DFT results

When rock-salt calcium sulfide (-1.5% biaxial strain in the (001) plane) is calculated with optB88-vdW, the direction-averaged hole mass mh (harmonic mean) is 0.492 mₑ, the strain energy per atom is 5.563 meV per atom and the average in-plane stress (tensile positive) is -2.537 GPa. We ran GLLB-SC on BaSrTi2O6 (P4/mmm) (+3% shear strain between [110] and [001]) (remark: doubtful) and found that its direction-averaged hole mass mh (harmonic mean) is 1.376 mₑ. We ran optB88-vdW on MoSe₂Te₂W (P3m1) (at 0.5 GPa) and found that its direction-averaged hole mass mh (harmonic mean) is 0.918 mₑ. When matlockite (ClFPb) (P4/nmm) (at 2 GPa) is calculated with DFT-PBE (remark: doubtful), the direction-averaged hole mass mh (harmonic mean) is 0.900 mₑ. We ran DFT-PBE on Mg6ZnO7 (R-3m) (-1.2% biaxial strain in the (0001) plane) and found that its direction-averaged hole mass mh (harmonic mean) is 1.511 mₑ, its strain energy per atom is 3.542 meV per atom and its average in-plane stress (tensile positive) is -4.645 GPa. When AlInO₃ (R3c) is calculated with BLYP+D3 (remark: doubtful), the direction-averaged hole mass mh (harmonic mean) is 2.844 mₑ. We ran DFT-PBE on O₆Pb₂SnZr (Amm2) (+2% biaxial strain in the (001) plane) (remark: doubtful) and found that its direction-averaged hole mass mh (harmonic mean) is 1.671 mₑ. When Pb₆S₅Se (P3̄m1) is calculated with DFT (r2SCAN) (remark: doubtful), the direction-averaged hole mass mh (harmonic mean) is 0.157 mₑ. We ran PBEsol+D3(BJ) on CaI2 (Pnnm) and found that its direction-averaged hole mass mh (harmonic mean) is 0.609 mₑ. When B-tantalum pentoxide (at 2 GPa) is calculated with DFT (r2SCAN), the direction-averaged hole mass mh (harmonic mean) is 4.285 mₑ. When ordered Si₀.₇₅Ge₀.₂₅O₂ (Pmmm) is calculated with DFT (r2SCAN), the direction-averaged hole mass mh (harmonic mean) is 1.268 mₑ. When ordered Ga₀.₅Al₀.₅N (Cm) (-2% biaxial strain in the (001) plane) is calculated with DFT-PBE, the direction-averaged hole mass mh (harmonic mean) is 0.601 mₑ, the strain energy per atom is 10.55 meV per atom and the average in-plane stress (tensile positive) is -7.624 GPa. We ran DFT-PBE on KLiNbO₆Ta (R3) and found that its direction-averaged hole mass mh (harmonic mean) is 1.594 mₑ. We ran vdW-DF-cx on Ga4TeSe3 (P3m1) (-1.2% uniaxial strain along [11-20]) and found that its direction-averaged hole mass mh (harmonic mean) is 0.274 mₑ, its strain energy per atom is 0.899 meV per atom and its stress along the uniaxial loading direction (positive for tension) is -0.972 GPa. We ran DFT (r2SCAN) on BGa₂N₄Y (P3m1) (on the lattice of ScGa2BN4) and found that its direction-averaged hole mass mh (harmonic mean) is 0.685 mₑ. When CdGeH₂O₄ (Pm) (-1% biaxial strain in the (001) plane) is calculated with DFT (r2SCAN), the direction-averaged hole mass mh (harmonic mean) is 1.536 mₑ.